Computed values

Compound, Case, Functional, Remark, Fermi level above the conduction band edge (undoped host with as many electrons in rigid bands) [eV], Density of states at the Fermi level (undoped host with as many electrons in rigid bands) [per eV per cm³]
wurtzite CdSe (P63mc) with Cl on 6.25% of the Se sites (1.1×10²¹ cm⁻³), "periodic array of neutral dopants, at the undoped r2SCAN+rVV10 lattice, no spin-orbit coupling", LAK on r²SCAN geometries, not checked against measurements, 1.420, 2.1e+21